First-principles data

Compound & Case & Theory & Remark & Result \\
\hline
bare (0001)-oriented cobalt surface & surface Co atom (bonded to 9 Co, and to B and Cl of the adsorbate; 0.1 Å above the adsorbate-free surface's top heavy atom; one of 3 alike) beside intact adsorbed BCl3, coverage 1.19 per nm² & RPBE ΔSCF on r2SCAN+rVV10 geometries & its lab check passed, but had no case like this; at best metastable, as a reacted form is lower; about the mean of a spin-split line & core-level Co 2p3/2 binding-energy shift (relative to the substrate's own line) -0.11 eV \\
hydroxylated monoclinic HfO$_2$($\bar{1}$11) with 2.3 terminal and 2.3 bridging OH/nm² & reaction O-W(NtBu)2(NMe2)* + H2O → O-W(NtBu)2(OH)* + HNMe2 (co-reactant's ligand exchange; following O-H* + W(NtBu)2(NMe2)2 → O-W(NtBu)2(NMe2)* + HNMe2; the grafted W is bonded to two O of the surface), 1.31 nm² cell & rev-vdW-DF2//r2SCAN+rVV10 & r2SCAN+rVV10 missed its lab check on barriers; a higher saddle may lie on the way; the barrier may be largely the molecule's release from another site & activation barrier (from the adsorbed state) 1.96 eV; transition-state energy (relative to the separated reactants) 0.81 eV; reverse barrier (from the adsorbed products) 1.72 eV \\